Calculated properties

CuLu$_2$O$_{14}$S$_2$Te$_2$ in P-1 | r2SCAN+U | Lu 5d orbital occupancy per atom 1.2 | band center ε_5d − E$_{VBM}$ of occupied Lu states -3.76 eV | Lu 4f orbital occupancy per atom 14 | band center ε_4f − E$_{VBM}$ of occupied Lu states -2.01 eV | Cu 3d orbital occupancy per atom 9.2 | band center ε_3d − E$_{VBM}$ of occupied Cu states -3.02 eV
AlGaV in I4/mmm | r²SCAN | Al 3p orbital occupancy per atom 2.1 | Al 3p-band center vs. E$_F$ (occupied states) -3.80 eV
Ag$_{12}$CuIn$_3$ in P4/mmm | r²SCAN | In 5p orbital occupancy per atom 2.6 | In 5p-band center vs. E$_F$ (occupied states) -3.38 eV
TaIrAu in Imm2 | r²SCAN | Ta 5d orbital occupancy per atom 4.0 | Ta 5d-band center vs. E$_F$ (occupied states) -3.20 eV | Ir 5d orbital occupancy per atom 8.0 | Ir 5d-band center vs. E$_F$ (occupied states) -3.07 eV | Au 5d orbital occupancy per atom 9.5 | Au 5d-band center vs. E$_F$ (occupied states) -5.52 eV
KNaO$_4$Os in I-4 | r²SCAN | K 3p orbital occupancy per atom 6.0 | band center ε_3p − E$_{VBM}$ of occupied K states -12.93 eV | Os 5d orbital occupancy per atom 5.1 | band center ε_5d − E$_{VBM}$ of occupied Os states -5.37 eV | O 2p orbital occupancy per atom 4.8 | band center ε_2p − E$_{VBM}$ of occupied O states -3.68 eV
Ca4AsI5 in C2/m | r2SCAN+rVV10 | As 4s orbital occupancy per atom 1.8 | band center ε_4s − E$_{VBM}$ of occupied As states -8.90 eV | As 4p orbital occupancy per atom 5.1 | band center ε_4p − E$_{VBM}$ of occupied As states -0.65 eV | I 5p orbital occupancy per atom 5.7 | band center ε_5p − E$_{VBM}$ of occupied I states -2.67 eV
Co$_6$Ho$_7$Sn$_{23}$ in P-3m1 | r²SCAN | Sn 5p orbital occupancy per atom 2.6 | Sn 5p-band center vs. E$_F$ (occupied states) -3.28 eV
ZrGa in I41/amd | r²SCAN | Zr 4d orbital occupancy per atom 3.0 | Zr 4d-band center vs. E$_F$ (occupied states) -1.49 eV | Ga 4s orbital occupancy per atom 1.0 | Ga 4s-band center vs. E$_F$ (occupied states) -6.60 eV | Ga 4p orbital occupancy per atom 2.4 | Ga 4p-band center vs. E$_F$ (occupied states) -2.33 eV
AsBi$_5$Sr$_8$ in I-4 | r2SCAN+rVV10 | Bi 6s orbital occupancy per atom 1.8 | Bi 6s-band center vs. E$_F$ (occupied states) -9.73 eV | Bi 6p orbital occupancy per atom 4.7 | Bi 6p-band center vs. E$_F$ (occupied states) -1.08 eV | As 4s orbital occupancy per atom 1.8 | As 4s-band center vs. E$_F$ (occupied states) -9.19 eV
IrNi$_2$Sc$_4$ in R-3m | r²SCAN | Sc 3d orbital occupancy per atom 1.9 | Sc 3d-band center vs. E$_F$ (occupied states) -2.02 eV | Ni 3d orbital occupancy per atom 8.9 | Ni 3d-band center vs. E$_F$ (occupied states) -2.08 eV | Ir 5d orbital occupancy per atom 8.1 | Ir 5d-band center vs. E$_F$ (occupied states) -3.08 eV
Cl$_2$F$_4$K$_2$Sn in I4/mmm | r²SCAN | Cl 3p orbital occupancy per atom 5.5 | band center ε_3p − E$_{VBM}$ of occupied Cl states -0.40 eV | F 2p orbital occupancy per atom 5.7 | band center ε_2p − E$_{VBM}$ of occupied F states -2.00 eV
TlLa5Se8 in I-4 | r2SCAN+rVV10 | Se 4p orbital occupancy per atom 4.6 | band center ε_4p − E$_{VBM}$ of occupied Se states -2.29 eV